First-principles data

With r2SCAN meta-GGA, we obtain for orthorhombic-I ZrO2 (Pbca) a magnetization M of 0.00 μ_B/atom.
With r2SCAN meta-GGA, we obtain for ZrTi2 (P6/mmm) a magnetization M of 0.00 μ_B/atom.
Calculations on AlTi3N2 MAX phase with r2SCAN meta-GGA yield a magnetization M of 0.00 μ_B/atom.
Calculations on LaCoS (F-43m) with r2SCAN meta-GGA yield a magnetization M of 0.00 μ_B/atom.
Calculations on FeV4S8 (F-43m) with r2SCAN meta-GGA yield a magnetization M of 0.15 μ_B/atom.
Calculations on Fe2GaAl2Te2 (P-3m1) with r2SCAN meta-GGA (remark: the magnetic order is undecided) yield a magnetization M of 0.00 μ_B/atom.
Calculations on AuBe2 (I4/mmm) with GGA-PBEsol yield a magnetization M of 0.00 μ_B/atom.
With optB86b-vdW, we obtain for LiB6C8N6 (Pmm2) a magnetization M of 0.00 μ_B/atom.
Calculations on Ni6VO8 (Fm-3m) with r²SCAN+U (remark: the magnetic order is undecided) yield a magnetization M of 0.07 μ_B/atom.
Calculations on CuNi4O5 (P-1) with r²SCAN+U+rVV10 yield a magnetization M of 0.00 μ_B/atom.
With r2SCAN meta-GGA, we obtain for Ca3Mg2Al4Si4P2 (C2/m) a magnetization M of 0.00 μ_B/atom.
With r²SCAN+rVV10, we obtain for RbBaTiNbO6 (P4mm) a magnetization M of 0.00 μ_B/atom.
Calculations on La2Ge (I4/mmm) with r2SCAN meta-GGA yield a magnetization M of 0.15 μ_B/atom.
Calculations on TbNi4P2 (P42/mnm) with r2SCAN meta-GGA (remark: 4f moments left out) yield a magnetization M of 0.00 μ_B/atom.
With r2SCAN meta-GGA, we obtain for Sc3TaN4 (P3m1) a magnetization M of 0.00 μ_B/atom.
With HSE06 hybrid DFT, we obtain for HgGe2O5 (Pbam) a magnetization M of 0.00 μ_B/atom.